First-principles data

r²SCAN run on Sr5Nb4O15 (P-3m1) finished: electron density of states mass = 1.4 m_e, effective density of conduction states at 300 K = 4.3e+19 per cm³, distance to the next conduction band = 0.03 eV, hole mass = 3.3 m_e, hole density of states mass = 2.8 m_e, effective density of valence states at 300 K = 1.2e+20 per cm³
r2SCAN+rVV10 run on Mg2CdBr6 (P-31m) finished: electron density of states mass = 0.37 m_e, effective density of conduction states at 300 K = 5.7e+18 per cm³, distance to the next conduction band = 1.77 eV, hole mass = 1.9 m_e, hole density of states mass = 5.4 m_e, effective density of valence states at 300 K = 3.2e+20 per cm³
r2SCAN+rVV10 run on Na4SiSe4 (Pnma) finished: electron density of states mass = 0.28 m_e, effective density of conduction states at 300 K = 3.8e+18 per cm³, distance to the next conduction band = 0.50 eV, hole mass = 2.2 m_e, hole density of states mass = 2.4 m_e, effective density of valence states at 300 K = 9.1e+19 per cm³
r2SCAN+rVV10 run on Sr6Sn2NF (Fm-3m) finished: electron density of states mass = 0.22 m_e, effective density of conduction states at 300 K = 2.6e+18 per cm³, distance to the next conduction band = 0.00 eV, hole mass = 0.095 m_e, hole density of states mass = 0.32 m_e, effective density of valence states at 300 K = 4.6e+18 per cm³